Computed values

trirutile MgSb<sub>2</sub>O<sub>6</sub>, neutral missing Mg atom, relative to the pure elements, supercell of 36 atoms | PW91 (remark: doubtful: it includes the strain energy of another functional's geometry) | defect formation energy: 9.90 eV
hexagonal ZnAg<sub>3</sub> [P6<sub>3</sub>/mmc, No. 194], neutral missing Zn atom, Zn-rich limit, 24-atom supercell | r²SCAN (remark: doubtful) | defect formation energy: 0.63 eV
RuIr2Si6 [P-3m1], neutral Ru-on-Si antisite (next to 4 Ir), 36-atom cell, from the pure elements | r²SCAN | defect formation energy: 0.96 eV
trigonal TaNbCN [P3m1, No. 156], neutral missing C atom (next to 6 Ta), relative to the pure elements, supercell of 32 atoms | PBEsol | defect formation energy: 1.52 eV
trigonal Mg<sub>8</sub>S<sub>7</sub>Se [P3m1, No. 156], neutral missing Mg atom (site 7 of 8), relative to the pure elements, supercell of 48 atoms | PBE | defect formation energy: 6.02 eV
WMoSe2Te2 [P3m1], neutral W-on-Se antisite (next to 3 W), 24-atom cell, from the pure elements | rev-vdW-DF2 | defect formation energy: 5.14 eV
trigonal ScInN<sub>2</sub> [P3m1, No. 156], neutral N self-interstitial, relative to the pure elements, supercell of 36 atoms | MACE-MPA-0+D3(BJ) (machine-learned potential) | defect formation energy: 1.67 eV
trigonal InGaAlP<sub>3</sub> [P3m1, No. 156], neutral Ga on the Al site, relative to the pure elements, supercell of 24 atoms | r2SCAN+rVV10 (remark: doubtful: it includes the strain energy of another functional's geometry) | defect formation energy: 0.49 eV
trigonal WMoSe<sub>3</sub>Te [P3m1, No. 156], neutral missing Se atom (site 2 of 3), relative to the pure elements, supercell of 24 atoms | MACE-MPA-0 (machine-learned potential) (remark: doubtful: it includes the strain energy of another functional's geometry) | defect formation energy: 2.43 eV
tetragonal MgZn<sub>4</sub>O<sub>5</sub> [I-4, No. 82], neutral O self-interstitial, relative to the pure elements, supercell of 30 atoms | PBE (remark: doubtful: it includes the strain energy of another functional's geometry) | defect formation energy: 1.74 eV
WMoSi2 [P-6m2], neutral Mo-on-W antisite, 36-atom cell, from the pure elements | PET-OMat-S (machine-learned potential) | defect formation energy: -0.46 eV
orthorhombic FeSbAs [Pmn2<sub>1</sub>, No. 31], neutral missing Fe atom, relative to the pure elements, supercell of 24 atoms | RPBE (remark: doubtful: it includes the strain energy of another functional's geometry) | defect formation energy: 1.18 eV